Simulation summary

Within HSE, a (001)-oriented surface of RuRhTe₄ (P2₁/c, No. 14) (film thickness 12.8 Å) (remark: doubtful: it includes the strain energy of another functional's geometry) is found to have a specific surface energy of 0.6 J/m^2.